First-principles data

## ordered Ga<sub>0.5</sub>Al<sub>0.5</sub>Te<sub>0.125</sub>Se<sub>0.875</sub> (space group P3m1)
optPBE-vdW results
m<sub>h</sub>* (harmonic average over directions): 0.288 m_0

## MgSiAsP (space group I2<sub>1</sub>2<sub>1</sub>2<sub>1</sub>)
DFT (LDA) results
m<sub>h</sub>* (harmonic average over directions): 0.279 m_0

## NaLi3Cl3Br (space group Pm-3m)
BEEF-vdW results
remark: doubtful
m<sub>h</sub>* (harmonic average over directions): 1.218 m_0

## Rb<sub>2</sub>PbBrI<sub>3</sub> (space group Immm)
r2SCAN+SOC results
m<sub>h</sub>* (harmonic average over directions): 0.271 m_0

## SrMnF<sub>6</sub> (space group R-3m)
r2SCAN+rVV10 results
m<sub>h</sub>* (harmonic average over directions): 4.157 m_0
maximum local spin moment: 2.560 μB

## Ca₂AuN (space group R3m, rhombohedral)
optB88-vdW results
m<sub>h</sub>* (harmonic average over directions): 3.129 m_0

## SrZnAsH (space group P3m1)
WC results
m<sub>h</sub>* (harmonic average over directions): 0.369 m_0

## PbSbO2F (space group P21/m)
MS-PBEl results
remark: doubtful
m<sub>h</sub>* (harmonic average over directions): 1.516 m_0

## MgBeSnPbP<sub>2</sub>As<sub>2</sub> (space group P1)
DFT (r2SCAN) results
m<sub>h</sub>* (harmonic average over directions): 0.159 m_0
maximum zone-centre vibrational frequency of the computational cell: 534.8 cm^-1
energy of mixing ΔE<sub>mix</sub> (reference states: MgBeSn<sub>2</sub>P<sub>2</sub>As<sub>2</sub> and MgBePb<sub>2</sub>P<sub>2</sub>As<sub>2</sub>, both in space group P1): -5.091 meV per atom

## BeZn<sub>2</sub>S<sub>3</sub> (space group Imm2)
r2SCAN+D3(BJ)-ATM results
m<sub>h</sub>* (harmonic average over directions): 0.480 m_0

## Ba<sub>4</sub>Li<sub>3</sub>AgSb<sub>4</sub> (space group Imm2)
DFT (PBEsol) results
m<sub>h</sub>* (harmonic average over directions): 0.204 m_0
G<sub>H</sub>: 26.06 GPa
Young's modulus E in the Hill approximation: 62.91 GPa
Poisson's ratio (Voigt–Reuss–Hill average): 0.207
polycrystalline P-wave velocity: 3.655 km/s

## In2PbBr2I2 (space group C2/m)
DFT (PBEsol) results
m<sub>h</sub>* (harmonic average over directions): 0.492 m_0
G<sub>H</sub>: 6.91 GPa
Young's modulus E in the Hill approximation: 18.30 GPa
Poisson's ratio (Voigt–Reuss–Hill average): 0.324
polycrystalline P-wave velocity: 2.197 km/s

## Cd<sub>3</sub>SbBr<sub>2</sub>Cl (space group Pm)
DFT (r2SCAN) results
m<sub>h</sub>* (harmonic average over directions): 0.252 m_0
maximum zone-centre vibrational frequency of the computational cell: 234.3 cm^-1
energy of mixing ΔE<sub>mix</sub> (reference states: Cd<sub>3</sub>SbBr<sub>3</sub> and Cd<sub>3</sub>SbCl<sub>3</sub>, both in space group Pm): 1.182 meV per atom

## Rb2MgGeTe4 (space group I-42m)
DFT (r2SCAN) results
m<sub>h</sub>* (harmonic average over directions): 0.745 m_0

## RbKTe (space group P4/nmm)
PBEsol+D3(BJ)+SOC results
m<sub>h</sub>* (harmonic average over directions): 1.238 m_0

## ZnAlAsS (space group R3m)
MGGAC results
m<sub>h</sub>* (harmonic average over directions): 0.367 m_0

## Sr₃AsBr₃ (space group Pm-3m, cubic)
DFT (PBEsol) results
m<sub>h</sub>* (harmonic average over directions): 0.334 m_0
G<sub>H</sub>: 20.15 GPa
Young's modulus E in the Hill approximation: 50.11 GPa
c<sub>11</sub>: 80.81 GPa
c<sub>12</sub>: 8.47 GPa

## Li<sub>2</sub>CaCl<sub>2</sub>Br<sub>2</sub> (space group Cmmm)
DFT (r2SCAN) results
m<sub>h</sub>* (harmonic average over directions): 0.973 m_0

## ordered SrS<sub>0.75</sub>Se<sub>0.25</sub> (space group Pm-3m)
GLLB-SC results
m<sub>h</sub>* (harmonic average over directions): 0.623 m_0

## AgAl<sub>2</sub>Te<sub>3</sub>I (space group Cm)
hybrid DFT (HSE06) results
remark: doubtful
m<sub>h</sub>* (harmonic average over directions): 0.619 m_0

## Mg4ZnCdS6 (space group C2/m)
DFT (PBEsol) results
m<sub>h</sub>* (harmonic average over directions): 0.808 m_0
G<sub>H</sub>: 47.33 GPa
Young's modulus E in the Hill approximation: 119.0 GPa
Poisson's ratio (Voigt–Reuss–Hill average): 0.257
polycrystalline P-wave velocity: 6.267 km/s

## CsScSe2 (space group P-3m1)
DFT (r2SCAN) results
m<sub>h</sub>* (harmonic average over directions): 0.426 m_0

## ordered BeZnSe<sub>0.5</sub>S<sub>1.5</sub> (space group Cm)
r2SCAN+D3(BJ)-ATM results
m<sub>h</sub>* (harmonic average over directions): 0.431 m_0

## RbBiTe2 (space group R-3m)
mBJ results
remark: doubtful
m<sub>h</sub>* (harmonic average over directions): 1.097 m_0